crystal  symmetry  theory  largest sphere-integrated spin magnetisation [μ_B]
Sr₂NiRhO₆  I4/m, no. 87  r2SCAN+U  1.66
CoHf₆N₄  Cmcm, no. 63  r²SCAN  0.81